| Crystal | Space group | Functional | Formation energy [eV per atom] |
|---|---|---|---|
| Ga$_{3}$S$_{7}$ | Cc | r2SCAN+rVV10 | -0.59 |
| ordered In$_{0.2}$Al$_{0.8}$N | Cc | HSE | -1.16 |
| HfSiF$_{8}$ | P$\bar{4}$2$_{1}$m | r2SCAN+rVV10 | -3.60 |
| RuZrP$_{2}$ | Pmn2$_{1}$ | r2SCAN+rVV10 | -0.93 |
| MoCrO$_{4}$ | C2/m | r2SCAN+U | -2.11 |
| VInO$_{3}$ | Pm$\bar{3}$m | r²SCAN | -1.90 |
| InHg$_{4}$SbSe$_{4}$ | R3m | r2SCAN+rVV10 | -0.22 |
| ordered BiSb$_{1.5}$P$_{1.5}$ | P$\bar{1}$ | r2SCAN+rVV10 | 0.03 |
| Hf4NiB | C2/m | r²SCAN | -0.40 |
| MoCu$_{2}$O$_{6}$ | Fddd | r²SCAN | -1.10 |
| AlGaInMnO$_{6}$ | P31m | r²SCAN | -2.25 |
| Al$_{20}$Cu$_{3}$Sb$_{21}$ | P1 | r²SCAN | -0.20 |
| GaMn$_{4}$Ge | P2/m | r²SCAN | -0.15 |
| C20H18O2N4 | C2/m | HSE06+D3 | 0.08 |
| BaScAlTe4 | I-4 | r2SCAN+rVV10 | -1.21 |
| SnBiCl$_{5}$ | Cc | r2SCAN+rVV10 | -1.21 |
| Y4GaN5 | Pmn21 | r²SCAN | -1.66 |
| V$_{3}$Sn$_{2}$S$_{6}$ | R$\bar{3}$ | r²SCAN | -0.83 |
| RuIn$_{2}$SrO$_{6}$ | P2$_{1}$ | r²SCAN | -1.83 |
| GeV$_{2}$N$_{4}$ | Fd$\bar{3}$m | GGA-PBEsol | -0.70 |
| Pd$_{3}$BaSi$_{5}$ | P6$_{3}$mc | r²SCAN | -0.41 |
| Ga$_{3}$Cd$_{2}$P$_{3}$Se$_{2}$ | P$\bar{4}$2m | r2SCAN+rVV10 | -0.56 |
| RuIrTaSe6 | P1 | r2SCAN+rVV10 | -0.57 |
| Mn$_{4}$SiO$_{10}$ | P4$_{2}$/m | r2SCAN+U | -2.05 |